Calculated properties

According to r2SCAN+rVV10, BaLaAgTe2S in Cmcm has a u_rms(S) along a at 298 K of 0.097 Å, an RMS atomic displacement (S, b axis, 298 K) of 0.108 Å and an rms displacement of S along c at 298 K of 0.092 Å.
According to DFT (r2SCAN), La3Ni2B2N3 in I4/mmm has an rms displacement of La along c at 298 K of 0.069 Å, a root mean square atomic displacement (La, ⊥ c, 298 K) of 0.067 Å, an rms displacement of Ni along c at 298 K of 0.068 Å, a root mean square atomic displacement (Ni, ⊥ c, 298 K) of 0.073 Å, an rms displacement of B along c at 298 K of 0.074 Å and a root mean square atomic displacement (B, ⊥ c, 298 K) of 0.078 Å.